According to ωB97M-V//ωB97X-D3(BJ), gaseous Ni(acac)2 (name: bis(acetylacetonato)nickel) has a Ni-centred 3d character of the orbital holding the additional electron in the structurally relaxed anion of 85 %, a Ni-centred 4s character of the orbital holding the additional electron in the structurally relaxed anion of 12 % and an RMS orbital radius of the additional electron in the relaxed negative ion of 1.0 Å.